DFT results

formula, system, method, remark, log10 of the uptake rate on TiN(100) over that on SiO2 (250 °C), log10 of the uptake rate on TiN(100) over that on SiO2 (350 °C)
clean TiN(100) vs. a-SiO₂ with 4.1 OH/nm², "initial uptake of (2,4-dimethylpentadienyl)(ethylcyclopentadienyl)ruthenium after the inhibitor pyridine (100 Pa; a full layer wherever it stays), precursor partial pressure 10 Pa", transition-state theory on optB88-vdW//r2SCAN+rVV10 (no better than guessing on published processes), "r2SCAN+rVV10 missed its lab check on sticking probabilities; first steps on ideal surfaces, not a film's selectivity; one patch of a glass that a learned potential made; the slab has a lower form; this approach missed its lab check on selectivity; uptake on SiO2 is rough; uptake on TiN(100) may be too low", -64.8, -55.4